Calculated properties

We ran r2SCAN meta-GGA on tetragonal La₂Rh₄Ge₃As (P-4m2) and found that its interband ε2 at 3 eV is 10 and its interband ε2 at 5 eV is 8.5. When monoclinic Au₄GaGe (P2/m) is calculated with r2SCAN meta-GGA, the interband ε2 at 3 eV is 10 and the interband ε2 at 5 eV is 5.5. When rhombohedral AgTa₄Te₈ (R-3m) is calculated with r2SCAN+rVV10, the interband ε2 at 0.5 eV is 19, the interband ε2 at 0.75 eV is 15, the interband ε2 at 1 eV is 18, the interband ε2 at 1.25 eV is 17, the interband ε2 at 1.5 eV is 13 and the interband ε2 at 2 eV is 6.3. When rhombohedral Cr₂Fe₃Ge₂ (R3m) is calculated with r2SCAN meta-GGA, the interband ε2 at 0.5 eV is 68, the interband ε2 at 0.75 eV is 53, the interband ε2 at 1 eV is 35, the interband ε2 at 1.25 eV is 33, the interband ε2 at 1.5 eV is 28 and the interband ε2 at 2 eV is 25. We ran r2SCAN meta-GGA on tetragonal La₂MgNi₄As₃ (P-4m2) and found that its interband ε2 at 0.5 eV is 59, its interband ε2 at 0.75 eV is 27, its interband ε2 at 1 eV is 20, its interband ε2 at 1.25 eV is 18, its interband ε2 at 1.5 eV is 13 and its interband ε2 at 2 eV is 15. We ran r2SCAN meta-GGA on tetragonal Y₆PdAl₂ (P4₂/mnm) and found that its interband ε2 at 3 eV is 8.6 and its interband ε2 at 5 eV is 5.3. We ran r2SCAN+rVV10 on monoclinic bismuth phosphide (BiP) (C2/m) and found that its interband ε2 at 0.5 eV is 5.7, its interband ε2 at 0.75 eV is 13, its interband ε2 at 1 eV is 15, its interband ε2 at 1.25 eV is 14, its interband ε2 at 1.5 eV is 15 and its interband ε2 at 2 eV is 19. We ran r2SCAN meta-GGA on Y2IrGa (P4/mmm) and found that its interband ε2 at 3 eV is 14 and its interband ε2 at 5 eV is 8.5. We ran r2SCAN+rVV10 on orthorhombic Sr₂InAs₂ (Cmc2₁) and found that its interband ε2 at 0.5 eV is 3.5, its interband ε2 at 0.75 eV is 3.2, its interband ε2 at 1 eV is 3.0, its interband ε2 at 1.25 eV is 4.8, its interband ε2 at 1.5 eV is 5.9 and its interband ε2 at 2 eV is 5.5. When cubic CuAlSi (F-43m) is calculated with r2SCAN meta-GGA, the interband ε2 at 3 eV is 50 and the interband ε2 at 5 eV is 7.5. We ran r2SCAN meta-GGA on VNi2Ir8 (C2/m) and found that its interband ε2 at 0.5 eV is 221, its interband ε2 at 0.75 eV is 133, its interband ε2 at 1 eV is 96, its interband ε2 at 1.25 eV is 75, its interband ε2 at 1.5 eV is 60 and its interband ε2 at 2 eV is 40. When tetragonal BaCaBi (I4/mmm) is calculated with r2SCAN+rVV10, the interband ε2 at 0.5 eV is 3.8, the interband ε2 at 0.75 eV is 5.1, the interband ε2 at 1 eV is 6.1, the interband ε2 at 1.25 eV is 5.4, the interband ε2 at 1.5 eV is 5.5 and the interband ε2 at 2 eV is 7.0. When rhombohedral Y₂NiRh₃ (R-3m) is calculated with r2SCAN meta-GGA, the interband ε2 at 0.5 eV is 81, the interband ε2 at 0.75 eV is 65, the interband ε2 at 1 eV is 57, the interband ε2 at 1.25 eV is 47, the interband ε2 at 1.5 eV is 36 and the interband ε2 at 2 eV is 21. When LaMg4Ge2 (P42/mnm) is calculated with r2SCAN meta-GGA, the interband ε2 at 0.5 eV is 40, the interband ε2 at 0.75 eV is 38, the interband ε2 at 1 eV is 36, the interband ε2 at 1.25 eV is 27, the interband ε2 at 1.5 eV is 22 and the interband ε2 at 2 eV is 22. We ran r2SCAN meta-GGA on cubic PdCuP (F-43m) and found that its interband ε2 at 3 eV is 2.9 and its interband ε2 at 5 eV is 8.4. We ran r2SCAN meta-GGA on tetragonal La₃CuZn₂ (P4/mmm) and found that its interband ε2 at 3 eV is 7.7 and its interband ε2 at 5 eV is 7.3.